| compound | symmetry | functional | formation energy from the elements [eV per atom] |
|---|---|---|---|
| rhombohedral In4CdSb4S | R3m, no. 160 | r2SCAN+D3(BJ)+SOC | -0.3 |